First-principles data

| compound | case | theory | remark | segregation energy from a substitutional site in bulk Mo (negative if bound) (most stable site) [eV] |
|---|---|---|---|---|
| bcc Mo Σ3 (112)[1-10] symmetric tilt grain boundary containing Pt solute | areal solute density 1/0.73 nm⁻² | GGA-PBEsol | the same calculation in r2SCAN missed its lab check | -0.60 |